DFT results

DD-RSH-CAM predicts that zincblende AlN (+4.5% [110]/[001] shear strain) has a calculated band gap of 5.25 eV. In experiments on unstrained AlN (zincblende, F-43m), the band gap is 5.34 eV.

SCAN0 predicts that CdHfF6 in P-3 has a calculated band gap of 6.97 eV.